Simulation summary

Formula  Symmetry  Case  Method  Remark  Result
trigonal In2Ge2O5  No. 164  lattice parameters set to Lu2Ge2O5 values  HSE06@PBE  -  calculated min. direct gap 1.337 eV
monoclinic InGaAsSb  No. 8  -  vdW-DF-cx  -  V/N 29.3 Å3/atom
trigonal InAlNSb  No. 156  -  GGA-PBE  doubtful  ⟨v_F⟩ 3.863 10⁵ m/s
monoclinic Gd2ZnPtO6  No. 14  -  PBE+U  -  formation energy -2.60 eV atom⁻¹
rhombohedral SnHgSeTe  No. 160  -  PET-OMAD-S (machine-learned potential)  -  Voigt–Reuss–Hill shear modulus 12.67 GPa; isotropic Young's modulus in the Voigt–Reuss–Hill (VRH) scheme 35.30 GPa; elastic modulus C11 74.53 GPa; elastic modulus C12 43.56 GPa; elastic modulus C13 48.93 GPa; elastic modulus C33 65.47 GPa
cubic La6CoHg22  No. 225  -  GGA-PBE  -  V/N 26.9 Å3/atom
SnTiSi2O8  Cmmm  -  GGA-PBEsol  -  calculated energy band gap 1.70 eV
monoclinic Ti3MoSi2C6  No. 5  +2% equibiaxial strain in (001)  LDA  -  near-Fermi-level density of states (DOS, window half-width ≈ 0.4 eV) 0.481 states/eV per atom